Simulation summary

| compound | symmetry | method | result |
|---|---|---|---|
| Sc₂N (101̄4) surface | #166 | DFT (r2SCAN) | electron work function 2.7 eV |
| Na2SnSe3 | Cc | r2SCAN+rVV10 | net magnetization 0.0 Bohr magnetons per atom |